* Zr4LiCu in Cmmm: SCAN+rVV10 (remark: doubtful: it includes the strain energy of another functional's geometry) formation energy -0.02 eV/atom
* TaPd2P2 in P-3m1: r²SCAN formation energy -0.50 eV/atom
* Pt2SnS6 in C2/m: r²SCAN+D3(BJ) formation energy -0.56 eV/atom
* PbFe3Ge2 in P-6m2: HSE06 formation energy 0.13 eV/atom